DFT results

ZrN (zirconium mononitride) (Fm-3m, #225), bound S–vacancy pair, with the vacancy on the Zr site,; RPBE on rescaled r2SCAN geometries (remark: not checked against measurements; the lowest interstitial has a host atom off its site, which may take a high barrier to reach; in the undisturbed crystal it would dissolve less, bind to vacancies much more strongly and perhaps move faster; the small cell strains the interstitial, raising its energy); log10 of the vacancy concentration per host atom required to trap 50% of the S at 100 °C: -22.9; log10 of the vacancy concentration per host atom required to trap 50% of the S at 400 °C: -12.8; log10 of the vacancy concentration per host atom required to trap 50% of the S at 800 °C: -8.1